We ran r2SCAN+rVV10 on the etch step (*NH)2(*O)SiF + HF(g) + NH3(g) → (*NH)(*O)SiF2···*NH2 + NH3(g) (HF adding across the Si-N back bond, with NH3 as the proton's relay; NH in place of two of the site's O neighbours) on α-cristobalite SiO2(101) with 4.9 single silanols per nm² (1.63 nm² cell) and found that its ΔZPE of reaction (separated reactants → separated products) is 0.16 eV. We ran r2SCAN+rVV10 on the reaction O-H* + O-Si(SiCl3)Cl2* → (O)2Si(SiCl3)Cl* + HCl (later ligand exchange; following O-H* + Si2Cl6 → O-Si(SiCl3)Cl2* + HCl; the grafted Si is bonded to two O and one OH of the surface; SiCl3 = trichlorosilyl) on hydroxylated monoclinic HfO₂(001) surface bearing 7.6 bridging OH per nm² (1.06 nm² cell) and found that its zero-point energy correction to ΔE, products separated is -0.14 eV.